- LaLu5Ru4Ni2 [I4/mmm]: HSE06 hybrid DFT density of states within about 0.4 eV of the Fermi energy 0.366 states/eV per atom
- TaNbSe [P4mm], P4mm ordering, 54% unlike pairs: r2SCAN+D3(BJ) density of states within about 0.4 eV of the Fermi energy 0.539 states/eV per atom
- HfCuPb [Pnma], under biaxial strain of +2% in the (100) plane: DFT-LDA density of states within about 0.4 eV of the Fermi energy 0.542 states/eV per atom
- FeCoRuGe [R3m]: HSE06 hybrid DFT density of states within about 0.4 eV of the Fermi energy 0.164 states/eV per atom, DOS spin polarization near E_F 94.23 %, maximum site-projected spin moment 3.362 Bohr magnetons
- BaNbP2O8 [P-3m1], +3.38% shear strain between [0001] and [1-100]: rSCAN (remark: doubtful: a missing or small moment may come from starting with too little spin, or none) density of states within about 0.4 eV of the Fermi energy 0.385 states/eV per atom
- La2Fe17 [R-3m], under biaxial strain of +1% in the (0001) plane: DFT (PBEsol) density of states within about 0.4 eV of the Fermi energy 1.415 states/eV per atom, DOS spin polarization near E_F -6.22 %, maximum site-projected spin moment 2.475 Bohr magnetons, E_strained − E_unstrained 1.322 meV per atom, average in-plane stress (tensile positive) 1.507 GPa
- CrHfCN [P2_1/c]: HSE06 hybrid DFT density of states within about 0.4 eV of the Fermi energy 0.104 states/eV per atom, DOS spin polarization near E_F 42.87 %, maximum site-projected spin moment 2.620 Bohr magnetons
- La3TiAl2O9 [P-3m1]: r2SCAN meta-GGA density of states within about 0.4 eV of the Fermi energy 0.266 states/eV per atom, DOS spin polarization near E_F 81.35 %, maximum site-projected spin moment 0.690 Bohr magnetons
- Fe2ZnAl [I4/mmm], moments aligned ferromagnetically: HSE12 density of states within about 0.4 eV of the Fermi energy 0.263 states/eV per atom, DOS spin polarization near E_F -16.21 %, maximum site-projected spin moment 3.021 Bohr magnetons
- Sc6Zr3SO2 [C2/m], +2.25% shear deformation between [001] and [010]: r2SCAN+SOC density of states within about 0.4 eV of the Fermi energy 0.862 states/eV per atom
- TaSn2Pt2Se10 [P-3m1], +0.8% uniaxial strain along [1-100]: rVV10 density of states within about 0.4 eV of the Fermi energy 0.297 states/eV per atom, E_strained − E_unstrained 0.445 meV per atom, uniaxial stress σ (positive in tension) 0.724 GPa
- YMn3In9 [C2/m]: DFT (PBEsol) density of states within about 0.4 eV of the Fermi energy 0.661 states/eV per atom, DOS spin polarization near E_F -36.14 %, maximum site-projected spin moment 3.075 Bohr magnetons
- ordered Ge0.25Sn0.75S1.75Te0.25 [P3m1], in the HfSn3S7Te lattice: HSE06 hybrid DFT density of states within about 0.4 eV of the Fermi energy 0.119 states/eV per atom
- Mo5Ge3 [I4/mcm], uniaxially strained by +1.5% along [001]: r2SCAN meta-GGA density of states within about 0.4 eV of the Fermi energy 0.655 states/eV per atom, E_strained − E_unstrained 3.102 meV per atom, uniaxial stress σ (positive in tension) 4.279 GPa
- ZrMoSe2Te2 [P-3m1], in the HfZrSe2Te2 lattice: HSE06 hybrid DFT density of states within about 0.4 eV of the Fermi energy 0.361 states/eV per atom
- ZrTaCSn [P3m1], P3m1 ordering, 33% unlike pairs: LAK density of states within about 0.4 eV of the Fermi energy 0.451 states/eV per atom